Calculated properties

LiCr₃N₄ (P6₃/mmc, hexagonal) by DFT (r2SCAN) -> shear modulus G 173 GPa, elastic modulus 417 GPa
TlPb₂BiO₄ (Pmn2₁, orthorhombic) by hybrid DFT (HSE06) -> theoretical E_g 2.8 eV
ScVGe (I4/mmm, tetragonal) by DFT (r2SCAN) -> cell volume per atom 18 Å³ per atom
LiSc₂O₃ (Cmcm, orthorhombic) by DFT (r2SCAN) -> shear modulus G 115 GPa, elastic modulus 281 GPa
Sr₂TaP₂ (Cm, monoclinic) by DFT (r2SCAN) (remark: the magnetic order is undecided) -> total magnetic moment per atom 0.0 μB per atom
Sc₄Si₃ (C2/c, monoclinic) by PET-OMat, harmonic, on a structure that the potential relaxed and DFT didn't -> frequency of the softest zone-centre optic mode with a machine-learning interatomic potential (negative when imaginary) 38 cm^-1, highest Γ-point phonon frequency without LO-TO splitting (machine-learning potential) 377 cm^-1, lowest cell-doubling zone-boundary phonon frequency (MLIP, imaginary modes shown as negative) 19 cm^-1, largest imaginary phonon frequency from a machine-learning potential (given as negative, 0 if none) 0 cm^-1, MLIP maximum phonon frequency 378 cm^-1, ⟨ω_ph⟩ (ML potential) 216 cm^-1
vanadium monophosphide (P6̄m2, hexagonal) by r2SCAN+rVV10 -> total magnetic moment per atom 0.0 μB per atom
Ti₂Si₅ (Cmcm, orthorhombic) by DFT (r2SCAN) -> density ρ 3.51 g cm⁻³, signed distance to the hull of all other phases (positive above) 186 meV atom⁻¹, E_coh 4.95 eV atom⁻¹, electronic DOS g(E_F) 0.60 per eV per atom